Calculated properties

According to PBEsol, Al2 Ga1 In2 P5 (010) (space group Cm, No. 8) (7.9-Å-thick slab) has a valence band maximum below the vacuum level of 5.5 eV.